{"formula": "the aqueous conversion of [Co(CH2N5)(CH3N5)(OH)(H2O)3]⁺ (octahedral, singlet, ligand bound by 2 ring N, protonated at ring N) to [Co(CH2N5)2(H2O)4]⁺ (octahedral, singlet, ligand bound by 2 ring N)", "case": "balanced by liquid water; ligand, in any protonation state: 5-aminotetrazolate", "xc": "PBE0-D3(BJ)/SMD//B3LYP-D4 with no outer waters", "remark": "not checked against measurements", "ΔG° at 25 °C [kJ mol⁻¹]": 22.3}
{"formula": "the aqueous conversion of [Mg(C3H2O4)(OH)(H2O)3]⁻ (octahedral, singlet, ligand bound by 2 carboxyl O) to [Mg(C3H2O4)(OH)(H2O)2]⁻ (trigonal bipyramidal, singlet, ligand bound by 2 carboxyl O)", "case": "balanced by liquid water; ligand, in any protonation state: malonate", "xc": "r²SCAN-D4/SMD//B3LYP-D4 with no outer waters", "remark": "not checked against measurements", "ΔG° at 25 °C [kJ mol⁻¹]": -1.4}